DFT results

harmonic transition-state theory on r2SCAN+rVV10//rev-vdW-DF2 run on elementary step CH3CH(CH3)OH* → CH3CH(CH2)OH* + H* on PF3-covered Ir(111) with 2.9 preadsorbed PF3 per nm², 1.03 nm² cell (remark: the same calculation in rev-vdW-DF2 missed its lab check on clean surfaces' barriers; may be too fast, as any rise to the separated fragments isn't counted) finished: log10(k_1/s⁻¹), forward step, T = 200 °C = 6.6, log10(k_1/s⁻¹), forward step, T = 300 °C = 7.5, log10(k_1/s⁻¹), forward step, T = 400 °C = 8.1
harmonic transition-state theory on optB88-vdW//rev-vdW-DF2 run on reaction Si3H8* → SiH3SiH2* + SiH3* on Si-terminated CoSi2(111) precovered with 0.7 iPr-dad per nm², 1.49 nm² cell, iPr-dad: 1,4-diisopropyl-1,4-diazabutadiene (remark: the same calculation in rev-vdW-DF2 missed its lab check on clean surfaces' barriers) finished: log10(k_1/s⁻¹), forward step, T = 200 °C = 2.0, log10(k_1/s⁻¹), forward step, T = 300 °C = 3.7, log10(k_1/s⁻¹), forward step, T = 400 °C = 4.9, common logarithm of the rate constant of the back reaction in s⁻¹ per site, at 300 °C and unit coverages = -6.8, log10 of the reactive sticking coefficient at 300 °C, neglecting site blocking by the layer = -6.0
harmonic transition-state theory on rev-vdW-DF2 run on dissociation of adsorbed C2H6 into 2 adsorbed CH3 on the Si-terminated Mo5Si3(110) surface (remark: this method missed its lab check on barriers) finished: log10(k_1/s⁻¹), forward step, T = 200 °C = -13.6, log10(k_1/s⁻¹), forward step, T = 300 °C = -9.0, log10(k_1/s⁻¹), forward step, T = 400 °C = -5.7, common logarithm of the rate constant of the back reaction in s⁻¹ per site, at 300 °C and unit coverages = -9.6, log10 of the reactive uptake coefficient per gas-surface collision at T = 300 °C = -20.7
harmonic transition-state theory on RPBE//rev-vdW-DF2 run on reaction Rh(acac)2* + H* → Rh(acac)* + Hacac* on Al/Rh-terminated RhAl(110), Hacac: acetylacetone (enol), acac: acetylacetonate (remark: the saddle is only one stage's, and another may be higher; a lower path, on which other bonds change too, may exist; the barrier may be far too high, as the path may not begin at the reactant's lowest pose; DFT didn't follow the whole path) finished: log10 of the forward rate coefficient in s⁻¹ per surface site at 200 °C, for unit coverages of the reactants = -0.3, log10 of the forward rate coefficient in s⁻¹ per surface site at 300 °C, for unit coverages of the reactants = 2.2, log10 of the forward rate coefficient in s⁻¹ per surface site at 400 °C, for unit coverages of the reactants = 4.0, common logarithm of the rate constant of the back reaction in s⁻¹ per site, at 300 °C and unit coverages = 2.7
harmonic transition-state theory on RPBE//rev-vdW-DF2 run on decomposition of surface-bound SiH3Cl to surface-bound SiH3 and Cl on Si-terminated TaSi2(10-12) bearing an Cl precoverage of 9.2 per nm², 1.53 nm² cell (remark: the surface itself rearranges; the layer rearranges into a lower form than its reference; the layer has a lower arrangement that the search missed; the barrier may be too high, as the path starts above the reactants' lowest state; counts from the reactant's rearranged layer; the top may be too high, as its layer is in a higher form than the reactant's; may include a further rebuilding of the surface; the layer is metastable; the reactant is unbound in this method, so this means little) finished: log10(k_1/s⁻¹), forward step, T = 200 °C = -32.5, log10(k_1/s⁻¹), forward step, T = 300 °C = -25.0, log10(k_1/s⁻¹), forward step, T = 400 °C = -19.7
harmonic transition-state theory on rev-vdW-DF2 run on the reaction Rh(acac)(cod)* → Rh(cyclo[CCH2CH2CHCHCH2CH2CH])(acac)* + H* on Rh(211), acac: acetylacetonate, cod: 1,5-cyclooctadiene (remark: this method missed its lab check on barriers) finished: log10(k_1/s⁻¹), forward step, T = 200 °C = 11.4, log10(k_1/s⁻¹), forward step, T = 300 °C = 11.8, log10(k_1/s⁻¹), forward step, T = 400 °C = 12.0
harmonic transition-state theory on optB88-vdW//rev-vdW-DF2 run on SiBrCl2(ads) → SiCl2(ads) + Br(ads) on HfSi(210) (Si termination, b < c < a setting) (remark: the same calculation in rev-vdW-DF2 missed its lab check on barriers) finished: log10(k_1/s⁻¹), forward step, T = 200 °C = 12.2, log10(k_1/s⁻¹), forward step, T = 300 °C = 12.3, log10(k_1/s⁻¹), forward step, T = 400 °C = 12.3, common logarithm of the rate constant of the back reaction in s⁻¹ per site, at 300 °C and unit coverages = 9.3
harmonic transition-state theory on RPBE//rev-vdW-DF2 run on SiH2Cl2* → SiHCl2* + H* on Ni/Si-terminated NiSi(111) with 8.6 preadsorbed CO per nm², 1.16 nm² cell (remark: the surface itself rearranges; the barrier may be too high, as the path starts above the reactants' lowest state; the reactant is unbound in this method, so this means little) finished: log10(k_1/s⁻¹), forward step, T = 200 °C = -8.3, log10(k_1/s⁻¹), forward step, T = 300 °C = -4.8, log10(k_1/s⁻¹), forward step, T = 400 °C = -2.4
harmonic transition-state theory on rev-vdW-DF2 run on CH3OH* → CH3O* + H* on Ru(10-15) already carrying 8.9 × 10¹⁴ O adatoms/cm², 1.35 nm² cell (remark: this method missed its lab check on clean surfaces' barriers; the layer rearranges into a higher form than its reference, and a lower one may exist; the search may have missed a lower arrangement of the layer) finished: log10(k_1/s⁻¹), forward step, T = 200 °C = 0.6, log10(k_1/s⁻¹), forward step, T = 300 °C = 2.9, log10(k_1/s⁻¹), forward step, T = 400 °C = 4.5, common logarithm of the rate constant of the back reaction in s⁻¹ per site, at 300 °C and unit coverages = 4.5
harmonic transition-state theory on r2SCAN+rVV10//rev-vdW-DF2 run on dissociation of adsorbed Ni(CH2CHCH2)2 into adsorbed Ni(CH2CHCH2)(CH2CHCH) and adsorbed H on Ni-terminated δ-Ni2Si(100), axes ordered b < a < c, at a CH3 precoverage of 6.7 nm⁻², 1.05 nm² cell (remark: the same calculation in rev-vdW-DF2 missed its lab check on clean surfaces' barriers; the surface itself rearranges; the layer rearranges into a higher form than its reference, and a lower one may exist; getting through the layer probably has a higher barrier; may be too fast, as any rise to the separated fragments isn't counted) finished: log10(k_1/s⁻¹), forward step, T = 200 °C = 4.5, log10(k_1/s⁻¹), forward step, T = 300 °C = 5.7, log10(k_1/s⁻¹), forward step, T = 400 °C = 6.6, log10 of the reactive sticking coefficient at 300 °C, neglecting site blocking by the layer = -6.4
harmonic transition-state theory on r2SCAN+rVV10//rev-vdW-DF2 run on reaction Pt(CH3)3(Cp)* → Pt(CH2)(CH3)2(Cp)* + H* on Pt(111) (remark: the same calculation in rev-vdW-DF2 missed its lab check on barriers) finished: log10(k_1/s⁻¹), forward step, T = 200 °C = 4.0, log10(k_1/s⁻¹), forward step, T = 300 °C = 5.5, log10(k_1/s⁻¹), forward step, T = 400 °C = 6.6, log10 of the reactive uptake coefficient per gas-surface collision at T = 300 °C = 0.0
harmonic transition-state theory on RPBE//rev-vdW-DF2 run on the reaction Ni(CH2CHCH2)* → Ni* + CH2CHCH2* on Al-terminated Ni2Al3(10-11) finished: log10(k_1/s⁻¹), forward step, T = 200 °C = 3.6, log10(k_1/s⁻¹), forward step, T = 300 °C = 5.2, log10(k_1/s⁻¹), forward step, T = 400 °C = 6.4, common logarithm of the rate constant of the back reaction in s⁻¹ per site, at 300 °C and unit coverages = 7.1
harmonic transition-state theory on rev-vdW-DF2 run on the reaction SiH3N(CH3)2* → SiH2N(CH3)2* + H* on Si-terminated Mo3Si(110) precovered with 8.9 Cl per nm², 1.35 nm² cell (remark: this method missed its lab check on clean surfaces' barriers; the layer rearranges into a higher form than its reference, and a lower one may exist; may be too fast, as any rise to the separated fragments isn't counted) finished: log10(k_1/s⁻¹), forward step, T = 200 °C = -5.7, log10(k_1/s⁻¹), forward step, T = 300 °C = -2.8, log10(k_1/s⁻¹), forward step, T = 400 °C = -0.8, log10 of the reactive sticking coefficient at 300 °C, neglecting site blocking by the layer = -15.6
harmonic transition-state theory on RPBE//rev-vdW-DF2 run on the reaction TiBr* + H* → Ti* + HBr* on Si/Ti-terminated C54-TiSi2(131) (axes a < b < c) (remark: no saddle, and the path may rise further) finished: log10 of the forward rate coefficient in s⁻¹ per surface site at 200 °C, for unit coverages of the reactants = -9.8, log10 of the forward rate coefficient in s⁻¹ per surface site at 300 °C, for unit coverages of the reactants = -5.6, log10 of the forward rate coefficient in s⁻¹ per surface site at 400 °C, for unit coverages of the reactants = -2.6
harmonic transition-state theory on rev-vdW-DF2 run on elementary step SiHCl3* → SiCl3* + H* on the Cl-precovered (6.3 per nm²) Si-terminated PtSi(011) surface, axes b < a < c, 1.58 nm² cell (remark: this method missed its lab check on clean surfaces' barriers; the surface itself rearranges; may be too fast, as any rise to the separated fragments isn't counted) finished: log10(k_1/s⁻¹), forward step, T = 200 °C = -3.3, log10(k_1/s⁻¹), forward step, T = 300 °C = -0.8, log10(k_1/s⁻¹), forward step, T = 400 °C = 1.0, log10 of the reactive sticking coefficient at 300 °C, neglecting site blocking by the layer = -14.4
harmonic transition-state theory on RPBE//rev-vdW-DF2 run on the reaction Al(CH3)2Cl* → Al(CH3)Cl* + CH3* on Al/Ni-terminated NiAl(110) precovered with 3.0 (EtCp) per nm², 1.64 nm² cell (remark: it may split as it lands; may be too fast, as any rise to the separated fragments isn't counted; the reactant is unbound in this method, so this means little) finished: log10(k_1/s⁻¹), forward step, T = 200 °C = -2.7, log10(k_1/s⁻¹), forward step, T = 300 °C = -0.2, log10(k_1/s⁻¹), forward step, T = 400 °C = 1.6
harmonic transition-state theory on rev-vdW-DF2 run on the reaction MoI4* + SiI3* → MoI3* + SiI4* on Si-terminated hexagonal MoSi2(10-11) (remark: this method missed its lab check on barriers; the surface itself rearranges; an adsorbate has partly split) finished: log10 of the forward rate coefficient in s⁻¹ per surface site at 200 °C, for unit coverages of the reactants = -6.2, log10 of the forward rate coefficient in s⁻¹ per surface site at 300 °C, for unit coverages of the reactants = -2.9, log10 of the forward rate coefficient in s⁻¹ per surface site at 400 °C, for unit coverages of the reactants = -0.5
harmonic transition-state theory on rev-vdW-DF2 run on the reaction Hf(N(CH3)2)3(NH)* → Hf(N(CH3)2)2(NH)* + N(CH3)2* on Hf/N-terminated HfN(100) (remark: this method missed its lab check on barriers) finished: log10(k_1/s⁻¹), forward step, T = 200 °C = 2.3, log10(k_1/s⁻¹), forward step, T = 300 °C = 4.2, log10(k_1/s⁻¹), forward step, T = 400 °C = 5.5, common logarithm of the rate constant of the back reaction in s⁻¹ per site, at 300 °C and unit coverages = 7.6
harmonic transition-state theory on optB88-vdW//rev-vdW-DF2 run on reaction AlH3(N(CH3)3)* → AlH3* + N(CH3)3* on Al-terminated Al3Ta(110) precovered with 5.7 I per nm², 1.4 nm² cell (remark: the same calculation in rev-vdW-DF2 missed its lab check on clean surfaces' barriers; the layer rearranges into a higher form than its reference, and a lower one may exist; an adsorbed state may be short-lived; the surface itself rearranges; only an estimate, as no saddle converged; may be too fast, as any rise to the separated fragments isn't counted) finished: log10(k_1/s⁻¹), forward step, T = 200 °C = 1.2, log10(k_1/s⁻¹), forward step, T = 300 °C = 3.4, log10(k_1/s⁻¹), forward step, T = 400 °C = 5.0
harmonic transition-state theory on optB88-vdW//rev-vdW-DF2 run on the reaction Si3H8* → SiH3SiHSiH3* + H* on Si-terminated NbSi2(10-12) precovered with 6.5 Br per nm², 1.53 nm² cell (remark: the same calculation in rev-vdW-DF2 missed its lab check on clean surfaces' barriers; the surface itself rearranges; an adsorbed state may be short-lived; the layer rearranges into a higher form than its reference, and a lower one may exist; the barrier may be far too high, as the top wasn't joined to the reactant; getting through the layer probably has a higher barrier; no saddle, as the path falls straight to the products) finished: log10(k_1/s⁻¹), forward step, T = 200 °C = -2.4, log10(k_1/s⁻¹), forward step, T = 300 °C = -0.2, log10(k_1/s⁻¹), forward step, T = 400 °C = 1.4
harmonic transition-state theory on r2SCAN+rVV10//rev-vdW-DF2 run on bond scission CH3CH2I* → C2H5* + I* on Mo(110) bearing 1.1 coadsorbed toluene per nm², 1.75 nm² cell (remark: the same calculation in rev-vdW-DF2 missed its lab check on clean surfaces' barriers; further bonds break past the saddle) finished: log10(k_1/s⁻¹), forward step, T = 200 °C = 12.3, log10(k_1/s⁻¹), forward step, T = 300 °C = 12.4, log10(k_1/s⁻¹), forward step, T = 400 °C = 12.4, common logarithm of the rate constant of the back reaction in s⁻¹ per site, at 300 °C and unit coverages = -7.7
harmonic transition-state theory on rev-vdW-DF2 run on reaction Ta((CH3)3CN)(N(CH3)2)3(NH3)* → Ta((CH3)3CN)(N(CH3)2)2(NH3)* + N(CH3)2* on N-terminated ε-TaN(10-11) (remark: this method missed its lab check on barriers; a pose with a barely broken bond is lower) finished: log10(k_1/s⁻¹), forward step, T = 200 °C = 12.6, log10(k_1/s⁻¹), forward step, T = 300 °C = 12.6, log10(k_1/s⁻¹), forward step, T = 400 °C = 12.6
harmonic transition-state theory on r2SCAN+rVV10//rev-vdW-DF2 run on CH3CH(CH2)CH3 dissociation step Al(CH3CH(CH2)CH3)3* → Al(CH3CH(CH2)CH3)2* + CH3CH(CH2)CH3* on Al-terminated RuAl(100), Cl precoverage 3.7 nm⁻², 1.61 nm² cell (remark: the same calculation in rev-vdW-DF2 missed its lab check on clean surfaces' barriers; may be too fast, as any rise to the separated fragments isn't counted) finished: log10(k_1/s⁻¹), forward step, T = 200 °C = 4.4, log10(k_1/s⁻¹), forward step, T = 300 °C = 5.9, log10(k_1/s⁻¹), forward step, T = 400 °C = 7.0, log10 of the reactive sticking coefficient at 300 °C, neglecting site blocking by the layer = 0.0
harmonic transition-state theory on optB88-vdW//rev-vdW-DF2 run on the reaction CCC* → C2* + C* on Al/Cu-terminated η2-CuAl(001) (axes b < c < a) (remark: the same calculation in rev-vdW-DF2 missed its lab check on barriers) finished: log10(k_1/s⁻¹), forward step, T = 200 °C = 1.9, log10(k_1/s⁻¹), forward step, T = 300 °C = 3.9, log10(k_1/s⁻¹), forward step, T = 400 °C = 5.3, common logarithm of the rate constant of the back reaction in s⁻¹ per site, at 300 °C and unit coverages = 2.3
harmonic transition-state theory on rev-vdW-DF2 run on the reaction TiCpCl3* → TiCl3* + (Cp)* on Al-terminated Al3Ti(110) precovered with 2.9 CH3CH(CH2)CH3 per nm², 1.4 nm² cell (remark: this method missed its lab check on clean surfaces' barriers; the program warned about an electronic state; the barrier may be too high, as the path starts above the reactants' lowest state; the layer rearranges into a higher form than its reference, and a lower one may exist; the search may have missed a lower arrangement of the layer; may be too fast, as any rise to the separated fragments isn't counted) finished: log10(k_1/s⁻¹), forward step, T = 200 °C = -5.7, log10(k_1/s⁻¹), forward step, T = 300 °C = -2.6, log10(k_1/s⁻¹), forward step, T = 400 °C = -0.4
harmonic transition-state theory on rev-vdW-DF2 run on reaction Al(CH3CH(CH2)CH3)(Me-amd)* → Al(CH3CH(CH2)CH3)* + Me-amd* on Al/Cu-terminated θ-CuAl2(101), Me-amd: N,N'-dimethylacetamidinate (remark: this method missed its lab check on barriers; DFT didn't follow the whole path) finished: log10(k_1/s⁻¹), forward step, T = 200 °C = 4.2, log10(k_1/s⁻¹), forward step, T = 300 °C = 5.5, log10(k_1/s⁻¹), forward step, T = 400 °C = 6.5, common logarithm of the rate constant of the back reaction in s⁻¹ per site, at 300 °C and unit coverages = 8.4
harmonic transition-state theory on rev-vdW-DF2 run on Mo(NH3)P(PF3)3* → Mo(NH3)(PF3)3* + P* on the Mo/N-terminated β-Mo2N(001) surface (remark: this method missed its lab check on barriers; the barrier may be too low, as DFT didn't follow the whole path) finished: log10(k_1/s⁻¹), forward step, T = 200 °C = 9.4, log10(k_1/s⁻¹), forward step, T = 300 °C = 9.8, log10(k_1/s⁻¹), forward step, T = 400 °C = 10.1, common logarithm of the rate constant of the back reaction in s⁻¹ per site, at 300 °C and unit coverages = 4.7
harmonic transition-state theory on RPBE//rev-vdW-DF2 run on reaction SiH2Cl2* → SiH2Cl* + Cl* on Si-terminated MnP-type RhSi(011) (axes b < a < c) precovered with 12.6 Si per nm², 1.58 nm² cell (remark: the search may have missed a lower arrangement of the layer; the reactant is unbound in this method, so this means little) finished: log10(k_1/s⁻¹), forward step, T = 200 °C = 4.0, log10(k_1/s⁻¹), forward step, T = 300 °C = 5.4, log10(k_1/s⁻¹), forward step, T = 400 °C = 6.4
harmonic transition-state theory on optB88-vdW//rev-vdW-DF2 run on Si2H6* → 2 SiH3* on Si/Ti-terminated Ti5Si3(0001) (remark: the same calculation in rev-vdW-DF2 missed its lab check on barriers; the program warned about an electronic state; it probably has a faster way to split; no saddle, as the path falls straight to the products) finished: log10(k_1/s⁻¹), forward step, T = 200 °C = 10.9, log10(k_1/s⁻¹), forward step, T = 300 °C = 10.9, log10(k_1/s⁻¹), forward step, T = 400 °C = 11.0, common logarithm of the rate constant of the back reaction in s⁻¹ per site, at 300 °C and unit coverages = -2.4, log10 of the reactive uptake coefficient per gas-surface collision at T = 300 °C = 0.0
harmonic transition-state theory on r2SCAN+rVV10//rev-vdW-DF2 run on elementary step AlBrI2* → AlI2* + Br* on D0₂₃-type ZrAl3(110) with Al termination (remark: the same calculation in rev-vdW-DF2 missed its lab check on barriers) finished: log10(k_1/s⁻¹), forward step, T = 200 °C = 12.0, log10(k_1/s⁻¹), forward step, T = 300 °C = 12.1, log10(k_1/s⁻¹), forward step, T = 400 °C = 12.1, common logarithm of the rate constant of the back reaction in s⁻¹ per site, at 300 °C and unit coverages = 10.8, log10 of the reactive uptake coefficient per gas-surface collision at T = 300 °C = 0.0
harmonic transition-state theory on optB88-vdW//rev-vdW-DF2 run on reaction Ni(CH2CHCH2)(Cp)* + O* → Ni(CH2CHCH2)* + cyclo[CH(O)CHCHCHCH]* on Ni(111) (remark: the same calculation in rev-vdW-DF2 missed its lab check on barriers; the path may rise further; a lower minimum lies just before the saddle; only an estimate, as no saddle converged) finished: log10 of the forward rate coefficient in s⁻¹ per surface site at 200 °C, for unit coverages of the reactants = 8.7, log10 of the forward rate coefficient in s⁻¹ per surface site at 300 °C, for unit coverages of the reactants = 9.3, log10 of the forward rate coefficient in s⁻¹ per surface site at 400 °C, for unit coverages of the reactants = 9.7